Computed values

CaRu2C2 in I4/mmm was studied in DFT (r2SCAN), where its elastic modulus c11 equals 269 GPa, its elastic modulus c12 equals 138 GPa, its elastic modulus c13 equals 54.1 GPa, its elastic modulus c33 equals 132 GPa, its elastic modulus c44 equals 17.9 GPa and its elastic modulus c66 equals 181 GPa.

Within DFT (r2SCAN), Ga1 Ge1 Ir2 La1 in P4/nmm, #129 is found to have an elastic modulus c11 of 204 GPa, an elastic modulus c12 of 140 GPa, an elastic modulus c13 of 123 GPa, an elastic modulus c33 of 214 GPa, an elastic modulus c44 of 57.0 GPa and an elastic modulus c66 of 49.5 GPa.

Cu2AuGaTe4 in I-42m was studied in r2SCAN+rVV10, where its elastic modulus c11 equals 67.8 GPa, its elastic modulus c12 equals 61.9 GPa, its elastic modulus c13 equals 55.7 GPa, its elastic modulus c33 equals 73.3 GPa, its elastic modulus c44 equals 16.5 GPa and its elastic modulus c66 equals 24.6 GPa.

Within r2SCAN+rVV10, Cl4 Zr1 in Pca2₁, #29 is found to have an elastic modulus c44 of 5.8 GPa, an elastic modulus c55 of 4.7 GPa and an elastic modulus c66 of 11.5 GPa.

Au8 In2 Mg1 in Immm, #71 was studied in DFT (r2SCAN), where its elastic modulus c11 equals 127 GPa, its elastic modulus c12 equals 113 GPa, its elastic modulus c13 equals 102 GPa, its elastic modulus c22 equals 135 GPa, its elastic modulus c23 equals 110 GPa and its elastic modulus c33 equals 135 GPa.

Within DFT (r2SCAN), Ir3 Ni1 Y4 in Pmmm, #47 is found to have an elastic modulus c11 of 184 GPa, an elastic modulus c12 of 92.4 GPa, an elastic modulus c13 of 90.4 GPa, an elastic modulus c22 of 200 GPa, an elastic modulus c23 of 89.8 GPa and an elastic modulus c33 of 198 GPa.

Hf1 Ni7 in Fm3̄m, #225 was studied in DFT (r2SCAN), where its elastic modulus c11 equals 268 GPa, its elastic modulus c12 equals 164 GPa and its elastic modulus c44 equals 123 GPa.

Ba1 Mg3 Sn2 in C2/m, #12 was studied in DFT (r2SCAN), where its elastic modulus c46 equals 5.0 GPa.

Within r2SCAN+U, CsCrF4 in P-62m is found to have an elastic modulus c11 of 50.8 GPa, an elastic modulus c12 of 17.1 GPa, an elastic modulus c13 of 16.6 GPa, an elastic modulus c33 of 162 GPa and an elastic modulus c44 of 16.7 GPa.

C₉H₁₁N₃O₂ in Cc, #9 was studied in r2SCAN+rVV10, where its elastic modulus c44 equals 8.8 GPa, its elastic modulus c55 equals 7.5 GPa, its elastic modulus c66 equals 5.6 GPa, its elastic modulus c15 equals -0.2 GPa, its elastic modulus c25 equals -1.8 GPa and its elastic modulus c35 equals -2.9 GPa.

Ca2Os3B5 in C2 was studied in DFT (r2SCAN), where its elastic modulus c44 equals 121 GPa, its elastic modulus c55 equals 29.1 GPa, its elastic modulus c66 equals 35.2 GPa, its elastic modulus c15 equals -18.6 GPa, its elastic modulus c25 equals -14.1 GPa and its elastic modulus c35 equals -19.1 GPa.

B4 Ru1 Y1 in Pbam, #55 was studied in DFT (r2SCAN), where its elastic modulus c11 equals 504 GPa, its elastic modulus c12 equals 99.3 GPa, its elastic modulus c13 equals 109 GPa, its elastic modulus c22 equals 500 GPa, its elastic modulus c23 equals 111 GPa and its elastic modulus c33 equals 437 GPa.

Within DFT (r2SCAN), WNiRh in Imm2 is found to have an elastic modulus c11 of 486 GPa, an elastic modulus c12 of 251 GPa, an elastic modulus c13 of 133 GPa, an elastic modulus c22 of 372 GPa, an elastic modulus c23 of 254 GPa and an elastic modulus c33 of 501 GPa.

As1 Ba4 O1 in Cm, #8 was studied in r2SCAN+rVV10, where its elastic modulus c46 equals -2.7 GPa.

Within DFT (r2SCAN), Al7 Cu5 Sr1 in Imm2, #44 is found to have an elastic modulus c11 of 193 GPa, an elastic modulus c12 of 59.0 GPa, an elastic modulus c13 of 51.6 GPa, an elastic modulus c22 of 218 GPa, an elastic modulus c23 of 33.7 GPa and an elastic modulus c33 of 231 GPa.

Ti2NbGa in Cmcm was studied in DFT (r2SCAN), where its elastic modulus c11 equals 219 GPa, its elastic modulus c12 equals 90.5 GPa, its elastic modulus c13 equals 101 GPa, its elastic modulus c22 equals 239 GPa, its elastic modulus c23 equals 84.0 GPa and its elastic modulus c33 equals 238 GPa.

Mo1 S4 Ta1 in Cm, #8 was studied in r2SCAN+rVV10, where its elastic modulus c44 equals 78.3 GPa, its elastic modulus c55 equals 18.0 GPa, its elastic modulus c66 equals 16.8 GPa, its elastic modulus c15 equals 1.7 GPa, its elastic modulus c25 equals -9.6 GPa and its elastic modulus c35 equals -24.7 GPa.

Within r2SCAN+U, Co2 O5 P1 in C2/c, #15 is found to have an elastic modulus c44 of 59.7 GPa, an elastic modulus c55 of 89.9 GPa, an elastic modulus c66 of 57.3 GPa, an elastic modulus c15 of -5.5 GPa, an elastic modulus c25 of -5.7 GPa and an elastic modulus c35 of -4.0 GPa.

MgAg3Zn2 in P4/mmm was studied in DFT (r2SCAN), where its elastic modulus c11 equals 105 GPa, its elastic modulus c12 equals 87.9 GPa, its elastic modulus c13 equals 81.0 GPa, its elastic modulus c33 equals 109 GPa, its elastic modulus c44 equals 59.5 GPa and its elastic modulus c66 equals 61.9 GPa.

YTa2CrC4 in Cmcm was studied in DFT (r2SCAN), where its elastic modulus c44 equals 65.8 GPa, its elastic modulus c55 equals 136 GPa and its elastic modulus c66 equals 158 GPa.

Lu1 Zn12 in I4/mmm, #139 was studied in DFT (r2SCAN), where its elastic modulus c11 equals 199 GPa, its elastic modulus c12 equals 39.3 GPa, its elastic modulus c13 equals 61.7 GPa, its elastic modulus c33 equals 151 GPa, its elastic modulus c44 equals 64.8 GPa and its elastic modulus c66 equals 50.7 GPa.

Ag1 Ca2 Te4 Y1 in P2/m, #10 was studied in r2SCAN+rVV10, where its elastic modulus c46 equals 8.0 GPa.

alpha-SnF₂ was studied in DFT (r2SCAN), where its elastic modulus c11 equals 28.3 GPa, its elastic modulus c12 equals 12.7 GPa, its elastic modulus c13 equals 15.7 GPa, its elastic modulus c22 equals 21.0 GPa, its elastic modulus c23 equals 11.0 GPa and its elastic modulus c33 equals 43.0 GPa.

Within DFT (r2SCAN), Pt in Fm3̄m, #225 is found to have an elastic modulus c11 of 331 GPa, an elastic modulus c12 of 243 GPa and an elastic modulus c44 of 55.0 GPa. In the lab, it shows a C11 of 346.7 GPa (cubic, single crystal), a C12 of 251 GPa (fcc) and a C44 of 76 GPa (fcc).